First-principles data

Formula & Case & Theory & Remark & Result \\
\hline
amorphous Si2N2O with 1.7 NH2, 3.4 OH and 3.4 NH per nm² & reaction N-H* + B2H6 → N-B2H5* + H2, 1.18 nm² cell & r2SCAN+rVV10 & this method missed its lab check on barriers; a lower path may exist; its edge-sharing tetrahedra may be unusually reactive; one patch of a glass that a learned potential made; other bonds change too; the slab has a lower form & activation energy from the adsorbed state 1.37 eV; apparent barrier (transition state vs. separated reactants) 0.99 eV; maximum barrier from a local minimum on the reaction path 1.46 eV \\
clean Si(001)-2×1, with its top layer of Ge & reaction Si2H6(g) → Si2H5* + H* (dissociative adsorption) at the two atoms of one dimer (bare Ge and bare Ge), 2.36 nm² cell & rev-vdW-DF2//r2SCAN+rVV10 & r2SCAN+rVV10 missed its lab check on barriers & activation barrier relative to the adsorbed state 0.61 eV; apparent activation energy (TS relative to the separated reactants) 0.09 eV; E$_{a}$,rev 1.60 eV; overall kinetic barrier (largest cumulative energy climb between any state and a later one) 0.61 eV \\
H-terminated Si$_{0.75}$Ge$_{0.25}$(001)-(2×1) apart from the reaction site & reaction Si2H6(g) → SiH3* + SiH3* (dissociative adsorption) at the two atoms of one dimer (bare Si and bare Si), periodic surface cell, 2.41 nm² & HSE06-D3(BJ)//r2SCAN+rVV10 & r2SCAN+rVV10 missed its lab check on barriers; one random arrangement of the alloy & activation barrier relative to the adsorbed state 0.36 eV; apparent activation energy (TS relative to the separated reactants) -0.27 eV; E$_{a}$,rev 2.60 eV; overall kinetic barrier (largest cumulative energy climb between any state and a later one) 0.36 eV \\
amorphous Ta2O5 with 4.7 OH per nm², carrying the product of O-H* + MoO2Cl2 → O-MoO2Cl* + HCl & reaction MoO2Cl* + H2 → MoHO2* + HCl, 1.27 nm² cell & r2SCAN+rVV10 & not checked against measurements; one patch of a glass that a learned potential made; the precursor's own reaction is doubtful; the reference surface relaxed to a lower form; the slab has a lower form & activation energy from the adsorbed state 1.37 eV; apparent barrier (transition state vs. separated reactants) 1.29 eV; reaction energy to the adsorbed products, relative to the separated reactants 1.09 eV; energy of the separated products relative to the separated reactants 1.49 eV; E$_{des}$ of the gaseous product 0.41 eV \\